Calculated properties

the gas-phase dissociation SbH2Br → SbHBr + H by B2GP-PLYP-D3(BJ)//ωB97X-D3(BJ) (remark: not checked against measurements) => 0 K bond dissociation energy 2.59 eV
gas-phase dissociation i-Si4H10 → SiH(SiH3)2 + SiH3 by B2GP-PLYP-D3(BJ)//ωB97X-D3(BJ) (remark: not checked against measurements) => 0 K bond dissociation energy 3.12 eV
gas-phase dissociation Mo(NtBu)(OH) → Mo(NtBu) + OH by r²SCAN-D4//ωB97X-D3(BJ) (remark: not checked against measurements; a ground state's spin is unsure) => 0 K bond dissociation energy 5.40 eV
gas-phase dissociation SnMeEt → SnMe + C2H5 by r²SCAN-D4//ωB97X-D3(BJ) (remark: not checked against measurements) => 0 K bond dissociation energy 1.93 eV
gas-phase dissociation SiCpMe → SiMe + Cp by ωB97M-V//ωB97X-D3(BJ) (remark: not checked against measurements) => 0 K bond dissociation energy 3.06 eV
reaction Fe(CO)3(PH3)(g) → Fe(CO)2(PH3)(g) + CO(g) by B2GP-PLYP-D3(BJ)//ωB97X-D3(BJ) (remark: not checked against measurements; a ground state's spin is unsure; spin-contaminated; an electronic state is unsure) => 0 K bond dissociation energy 2.28 eV
F atom loss from gaseous VOF3 to form VOF2 by ωB97M-V//ωB97X-D3(BJ) (remark: not checked against measurements) => 0 K bond dissociation energy 4.76 eV
gas-phase dissociation SbH2(NEtMe) → SbH(NEtMe) + H by B2GP-PLYP-D3(BJ)//ωB97X-D3(BJ) (remark: not checked against measurements) => 0 K bond dissociation energy 2.54 eV
the gas-phase dissociation MoCp(OH)2 → Mo(OH)2 + Cp by ωB97M-V//ωB97X-D3(BJ) (remark: not checked against measurements; a ground state's spin is unsure) => 0 K bond dissociation energy 3.60 eV
gas-phase dissociation GeH3Ph → GeH3 + Ph by PBE0-D3(BJ)//ωB97X-D3(BJ) (remark: not checked against measurements) => 0 K bond dissociation energy 3.62 eV
the gas-phase dissociation GeHCl → GeH + Cl by B2GP-PLYP-D3(BJ)//ωB97X-D3(BJ) (remark: not checked against measurements) => 0 K bond dissociation energy 4.00 eV
gas-phase dissociation ZrCl2(OMe) → ZrCl(OMe) + Cl by r²SCAN-D4//ωB97X-D3(BJ) (remark: not checked against measurements; a ground state's spin is unsure) => 0 K bond dissociation energy 5.39 eV
the gas-phase dissociation InMe(SMe) → InMe + SMe by CCSD(T)//ωB97X-D3(BJ) (remark: not checked against measurements) => 0 K bond dissociation energy 1.52 eV
H atom loss from gaseous (SiH3)2O to form SiH2(OSiH3) by r²SCAN-D4//ωB97X-D3(BJ) (remark: not checked against measurements) => 0 K bond dissociation energy 3.75 eV
the gas-phase dissociation SiI(NMe2)3 → Si(NMe2)3 + I by PBE0-D3(BJ)//ωB97X-D3(BJ) (remark: not checked against measurements) => 0 K bond dissociation energy 3.55 eV
gas-phase dissociation Cu(acac)(C2H4) → Cu(acac) + C2H4, acac: acetylacetonato by B2GP-PLYP-D3(BJ)//ωB97X-D3(BJ) (remark: not checked against measurements) => 0 K bond dissociation energy 1.71 eV